We ran PET-OMAD-S (machine-learned potential) on phosphorus-site germanium (site 1 of 6) in In4Al3P6Sb (P1) (1 in 12) and found that its substitutional energy is 1.51 eV.
We ran DFT (r2SCAN) on Bi substituting for Ge in chalcopyrite ZnGeP2 (I-42d) (1 in 16) and found that its length of lattice vector a is 5.470 Å, its c lattice constant is 10.80 Å, its ⟨dNN⟩ (dopant site, 4-fold coordination) is 2.639 Å and its lattice volume change on a per-atom basis is 1.537 %.
When the (110) surface of MnP-type PtGe (Pnma) (9.4 Å film) is calculated with MS0, the work function Φ is 4.78 eV.
We ran hybrid DFT (HSE06) on tellurium-site antimony (next to 1 Ga and 2 In) in a sheet of In2Ga4Te3S3 (16.7% Sb) and found that its theoretical widest gap in the density of states around EF is 1.271 eV and its theoretical electronic gap between occupied and empty levels is 0.000 eV.
When a GaVO4(001) slab (C2/m) (18.6 Å film) is calculated with PET-MAD-S 1.6+D3(BJ) (machine-learned potential), the surface formation energy is 0.60 J/m2.
We ran HSE03 on a two-dimensional (2D) nanosheet of ZnMoF6 (C2/m) (2 layers) and found that its E_vac − E_VBM is 7.63 eV.
When an ordered Sn0.75Ge0.25O2(010) slab (Immm) (9.9 Å film) is calculated with hybrid DFT (HSE06), the theoretical minimum direct band gap is 2.068 eV.
We ran DFT (PBEsol) on a CaY2Ru(110) slab (P4/mmm) (7.2 Å film) and found that its average DOS within approximately ±0.2 eV of the Fermi level is 1.125 states/eV per atom.
When nickel-site iridium in NiHgF6 (R-3) (1 in 4) is calculated with vdW-DF-cx, the total spin moment per cell is 1 Bohr magnetons and the maximum atom-resolved spin moment is 0.735 Bohr magnetons.
When a neutral magnesium-on-indium antisite defect (site 1 of 2) in MgIn2HfO6 (R3) (40-atom cell, from the pure elements) is calculated with LAK (remark: doubtful: it includes the strain energy of another functional's geometry), the E_f is 0.18 eV.
We ran DFT (PBEsol) on a neutral Sb-on-As antisite (site 1 of 2) in Y6Sb2As3Te (P-1) (36-atom cell, from the pure elements) and found that its E_f is 0.98 eV.
In the lab, NiFe (P4/mmm) shows a = 2.533, c = 3.582 Å (tetrataenite, X-ray diffraction). We ran DFT (r2SCAN) on L10 NiFe (P4/mmm) and found that its length of lattice vector a is 2.512 Å and its c lattice constant is 3.538 Å.
We ran PBEsol+DMFT on Mo substituting for W (next to 6 Te) in W2V2S5Te3 (P3m1) (1 in 6) and found that its largest local d moment surviving at long times in the paramagnet is 0.616 Bohr magnetons and its instantaneous d-shell moment (maximum over sites) is 1.910 Bohr magnetons.
We ran DFT (PBEsol) on Ag2SiTe3 (Cc) and found that its length of lattice vector a is 7.455 Å, its b lattice parameter is 13.29 Å and its c lattice constant is 7.439 Å.
When Fe13Si3 (Pm-3m) is calculated with DFT (PBEsol), the length of lattice vector a is 5.541 Å.
We ran DFT (r2SCAN) on an ordered Si0.5Ge0.5(010) slab (Cm) (5.9 Å film, hydrogen-capped) and found that its E_vac − E_VBM is 4.84 eV.
We ran r²SCAN+rVV10 on Pd substituting for Cu (site 2 of 4) in SrCa3Cu4 (P3m1) (1 in 16) (remark: doubtful: it includes the strain energy of another functional's geometry) and found that its substitutional energy is -1.03 eV.
When tin-site carbon (site 1 of 2) in ordered Si0.5Ge0.25Sn0.25 (R3m) (1 in 8) is calculated with vdW-DF2 (remark: doubtful: it includes the strain energy of another functional's geometry), the substitutional energy is 1.77 eV.
We ran hybrid DFT (HSE06) on Hf substituting for Ti (site 2 of 4) in Ti9NbZn2 (P4/mmm) (1 in 18) (remark: doubtful: it includes the strain energy of another functional's geometry) and found that its substitutional energy is 0.26 eV.
When CaC2-type BaO2 is calculated with hybrid DFT (HSE06), the theoretical widest gap in the density of states around EF is 3.845 eV and the theoretical electronic gap between occupied and empty levels is 3.845 eV.
When Ag3Cu (P4/nmm) is calculated with SevenNet-0 (machine-learned potential), the min. optical phonon freq. at Γ (imag. as negative) is 34.42 cm-1.
We ran DFT (PBEsol) on bismuth-site copper (site 2 of 2) in rhombohedral BaBiO3 (1 in 6) and found that its substitutional energy is 2.20 eV.
When a CsMgTlCl6(11-20) slab (P312) (6.6 Å film) is calculated with DFT (r2SCAN), the surface formation energy is 0.15 J/m2.
When an YbFeGe(010) slab (C2/m) (8.2 Å film) is calculated with DFT (PBEsol) (remark: doubtful), the average DOS within approximately ±0.2 eV of the Fermi level is 1.802 states/eV per atom.